First-principles data

At the transition-state theory on r²SCAN+rVV10 level, the reaction SiH4(g) → SiH3* + H* (dissociative adsorption) at the two atoms of one dimer (bare Ge and bare Ge) on adsorbate-free Ge(001)-(2×1) strained biaxially by −1.5% in the surface plane (2.48 nm² cell) (remark: this method missed its lab check on barriers) shows a common logarithm of the barrier-crossing frequency per free site, in s⁻¹, from the gas at 1 Torr and 300 °C of 1.0, a common logarithm of the barrier-crossing frequency per free site, in s⁻¹, from the gas at 1 Torr and 400 °C of 1.3, a common logarithm of the barrier-crossing frequency per free site, in s⁻¹, from the gas at 1 Torr and 500 °C of 1.6, a log10 k (s⁻¹) for barrier crossing from the adsorbed state, 300 °C of 7.6, a log10 k (s⁻¹) for barrier crossing from the adsorbed state, 400 °C of 8.3 and a log10 k (s⁻¹) for barrier crossing from the adsorbed state, 500 °C of 8.8. At the transition-state theory on r²SCAN+rVV10 level, the reaction SiCl4(g) + H* → SiCl3* + HCl(g) (exchange with a surface group; the two bonds swap partners) at a surface Si atom on H-covered Si(111) (1.15 nm² cell) (remark: not checked against measurements) shows a common logarithm of the reaction rate in s⁻¹ per open site under 1 Torr of reactant gas at 400 °C of -15.5, a common logarithm of the reaction rate in s⁻¹ per open site under 1 Torr of reactant gas at 600 °C of -11.3, a common logarithm of the reaction rate in s⁻¹ per open site under 1 Torr of reactant gas at 800 °C of -8.6, a common logarithm of the reaction rate in s⁻¹ per open site under 1 Torr of reactant gas at 1000 °C of -6.7, a log10 k for the surface reaction of the adsorbed reactant (k in s⁻¹, 400 °C) of -6.5 and a log10 k for the surface reaction of the adsorbed reactant (k in s⁻¹, 600 °C) of -2.0. At the transition-state theory on rev-vdW-DF2//r²SCAN+rVV10 level, the reaction AsH3(g) → AsH2* + H* (dissociative adsorption; AsH2 goes to the Si atom and H to the Ge atom) at the two atoms of one dimer (bare Si and bare Ge) on bare Si(001)-2×1 surface (2.36 nm² cell) (remark: r2SCAN+rVV10 missed its lab check on barriers) shows a common logarithm of the barrier-crossing frequency per free site, in s⁻¹, from the gas at 1 Torr and 400 °C of 3.4, a common logarithm of the barrier-crossing frequency per free site, in s⁻¹, from the gas at 1 Torr and 600 °C of 3.2, a common logarithm of the barrier-crossing frequency per free site, in s⁻¹, from the gas at 1 Torr and 800 °C of 3.1, a common logarithm of the barrier-crossing frequency per free site, in s⁻¹, from the gas at 1 Torr and 1000 °C of 3.1, a log10 k (s⁻¹) for barrier crossing from the adsorbed state, 400 °C of 7.8 and a log10 k (s⁻¹) for barrier crossing from the adsorbed state, 600 °C of 8.9. At the transition-state theory on r²SCAN+rVV10 level, the etch step *Ga + *OH + HF(g) → *Ga-F + H2O(g) (HF turning OH into H2O) on GaAs(110), with one OH on each top Ga and one H on each top As (1.35 nm² cell) (remark: not checked against measurements; the products lie above the transition state; the surface is metastable, as it has a lower form) shows a log10 of the gas-surface reaction rate per open site in s⁻¹ at 1 Torr and 600 °C, gas phase as the initial state of 4.7, a log10 k (k in s⁻¹) at 25 °C, starting from the adsorbed state of 7.2, a log10 k (k in s⁻¹) at 250 °C, starting from the adsorbed state of 9.2 and a log10 k (k in s⁻¹) at 600 °C, starting from the adsorbed state of 10.3. At the transition-state theory on HSE06-D3(BJ)//r²SCAN+rVV10 level, the reaction O-Sn(NMe2)3* + H → O-Sn(NMe2)2* + HNMe2 (ligand's removal by a hydrogen atom; following O-H* + Sn(NMe2)4 → O-Sn(NMe2)3* + HNMe2; the grafted Sn is bonded to one O of the surface) on SiO2(101) surface (α-cristobalite) bearing 4.9 OH/nm² as single silanols (1.63 nm² cell) (remark: not checked against measurements; a barrierless path may exist; a lower path may exist) shows a common logarithm of the barrier-crossing frequency per free site, in s⁻¹, from the gas at 1 Torr and 200 °C of 3.8, a common logarithm of the barrier-crossing frequency per free site, in s⁻¹, from the gas at 1 Torr and 300 °C of 4.0 and a common logarithm of the barrier-crossing frequency per free site, in s⁻¹, from the gas at 1 Torr and 400 °C of 4.1. According to transition-state theory on HSE06-D3(BJ)//r²SCAN+rVV10, the reaction (O)2AlCl* + H2O → (O)2Al(OH)* + HCl (co-reactant's ligand exchange; following O-H* + AlCl3 → O-AlCl2* + HCl and then O-H* + O-AlCl2* → (O)2AlCl* + HCl; the grafted Al is bonded to two O and one OH of the surface) on hydroxylated α-Al2O3 substrate, (0001) face, bridging OH site density 15.3 nm⁻² (1.37 nm² cell) (remark: r2SCAN+rVV10 missed its lab check on barriers; the products lie above the transition state; the saddle may be that of another motion) has a common logarithm of the barrier-crossing frequency per free site, in s⁻¹, from the gas at 1 Torr and 100 °C of 3.0, a common logarithm of the barrier-crossing frequency per free site, in s⁻¹, from the gas at 1 Torr and 200 °C of 2.7, a common logarithm of the barrier-crossing frequency per free site, in s⁻¹, from the gas at 1 Torr and 300 °C of 2.6, a common logarithm of the barrier-crossing frequency per free site, in s⁻¹, from the gas at 1 Torr and 400 °C of 2.6, a log10 k (s⁻¹) for barrier crossing from the adsorbed state, 100 °C of 5.4 and a log10 k (s⁻¹) for barrier crossing from the adsorbed state, 200 °C of 6.8. At the transition-state theory on rev-vdW-DF2//r²SCAN+rVV10 level, the ligand transfer F* + HCl → Cl* + HF, which hands Cl to a top In atom (originally bonded to 3 O and 3 F) on fluorinated bixbyite In2O3(111), F areal density 3.4 × 10¹⁴ cm⁻² (1.78 nm² cell) (remark: r2SCAN+rVV10 missed its lab check on barriers; a barrierless path may exist) shows a log10 of the gas-surface reaction rate per open site in s⁻¹ at 1 Torr and 150 °C, gas phase as the initial state of -0.3, a log10 of the gas-surface reaction rate per open site in s⁻¹ at 1 Torr and 250 °C, gas phase as the initial state of 0.2, a log10 of the gas-surface reaction rate per open site in s⁻¹ at 1 Torr and 350 °C, gas phase as the initial state of 0.6 and a log10 k (k in s⁻¹) at 150 °C, starting from the adsorbed state of 7.2. According to transition-state theory on ωB97M-V//r²SCAN+rVV10 with a CCSD(T) cluster correction, the reaction C2H2(g) → C2H2* (addition to dangling bonds; one C atom bonds to the bare site) at a bare C atom on diamond (111) face with all other surface sites capped by H atoms (a neighbouring C bears H, 0.88 nm² cell) (remark: r2SCAN+rVV10 missed its lab check on barriers) has a common logarithm of the barrier-crossing frequency per free site, in s⁻¹, from the gas at 1 Torr and 700 °C of 2.4, a common logarithm of the barrier-crossing frequency per free site, in s⁻¹, from the gas at 1 Torr and 900 °C of 2.6 and a common logarithm of the barrier-crossing frequency per free site, in s⁻¹, from the gas at 1 Torr and 1100 °C of 2.8.